First-principles data

We ran PBE on Ba₃Ti₂SnO₉ (Cmmm) (pressure: 5 GPa) and found that its calculated energy gap is 2.35 eV.
We ran PBEsol on MoNiP₂ (P3̄m1) ((0001) biaxial strain, ε∥ = +1.6%, ε⊥ = 0) and found that its mean nearest-neighbor separation is 2.337 Å, its distance from nickel to the closest atom in its first coordination shell is 2.287 Å and its first-shell Ni bond distance (max.) is 2.287 Å.
We ran PBEsol on Zr₃HfSe₈ (P4̄m2) and found that its V/N is 23.2 Å^3/atom.
We ran LDA on VMoN₂ (P4/mmm) (at the lattice parameters of TiMoN₂) and found that its electronic density of states near the Fermi level (within about 0.2 eV) is 0.854 states/eV per atom, its average electron speed at the Fermi level is 3.841 10⁵ m/s and its largest single-site spin moment (m_max) is 0.001 Bohr magnetons.